Computed values

1. Ti$_{2}$Nb$_{4}$Ni$_{5}$Ru intermetallic (I4mm, tetragonal): BEEF-vdW (remark: doubtful: the cell and its end members may not have kept one structure) formation energy referenced to the P4/mmm phases of TiNb$_{2}$Ru$_{3}$ and TiNb$_{2}$Ni$_{3}$ -2.836 meV/atom